DFT results

With rev-vdW-DF2, we obtain for the band of the O-H stretch of hydrogen-bonded OH bonded to two Al (one mode per cell) at the reacting site after the step O-HfCl3* + H2O → O-HfCl2(OH)* + HCl (earlier: HfCl4 binds at O-H and loses Cl as HCl) on hydroxylated α-Al2O3(0001) with a bridging OH density of 15.3 nm⁻² (1.4 nm² surface cell) (remark: such values missed their lab check in r2SCAN+rVV10; the product may have lower forms) a harmonic frequency ω of 3536 cm⁻¹.
Calculations on a gain peak (mostly the Mo-O stretch of O bonded to Mo) in the infrared difference spectrum (after less before, reacting groups only, field normal to the surface, 20 cm-1 line width) of the step MoO2Cl2 → MoO2Cl* + Cl* on p(2×2) buckled-dimer reconstruction of clean Si(100) (1.2 nm² surface cell) with r2SCAN+rVV10 (remark: the product may have lower forms) yield a harmonic frequency ω of 1026 cm⁻¹.
Calculations on P at the Si position neighboring a missing O atom in α-quartz SiO2 (charge -1, C1 symmetry, local vibrational mode: the 2nd highest of 2, mostly of atoms other than the defect's P, in a phonon gap) with PBEsol at r2SCAN's lattice (remark: its lab check passed, but had no case like this; may lie within the host's longitudinal optical band) yield a harmonic frequency ω of 891 cm⁻¹.
With DFT (PBEsol), we obtain for the band of the torsion of OH bonded to Si (mixed with the bend of NH bonded to two Si; 3 modes per cell) on (0001) surface of β-Si3N4 bearing 6.0 OH and 6.0 NH per square nanometer (1.5 nm² surface cell) (remark: such values missed their lab check in r2SCAN+rVV10; less sure, as it couples to atoms that were held) an intensity-weighted band center in the harmonic approximation of 699 cm⁻¹.
With r2SCAN+rVV10, we obtain for the band of the O-H stretch of hydrogen-bonded OH bonded to two Hf (the highest in wavenumber of 3 such; one mode per cell) at the reacting site after the step (O)2HfCl2* + H2O → (O)2HfCl(OH)* + HCl (earlier: HfCl4 binds at O-H and loses Cl as HCl, then the grafted group loses Cl as HCl to another O-H) on OH-covered monoclinic HfO2(-111) (2.3 terminal OH nm⁻², 2.3 bridging OH nm⁻²) (1.3 nm² surface cell) (remark: such values missed their lab check in r2SCAN+rVV10; the product may have lower forms) a harmonic frequency ω of 3641 cm⁻¹ and a harmonic wavenumber with deuterium substituted for hydrogen of 2650 cm⁻¹.
Calculations on S at the C position neighboring an interstitial H atom in 4H-SiC (4H polytype, charge +1, Cs symmetry, local vibrational mode: the 3rd highest of 3) with PBEsol at r2SCAN's lattice yield a harmonic frequency ω of 1254 cm⁻¹.